{"compound": "PtPdZr4", "space_group": "Cmmm", "method": "r²SCAN", "density of states at the Fermi energy including spin-orbit interaction [per eV per atom]": 0.49}
{"compound": "Mg5PtAu4", "space_group": "P4/mmm", "method": "r²SCAN", "density of states at the Fermi energy including spin-orbit interaction [per eV per atom]": 0.28}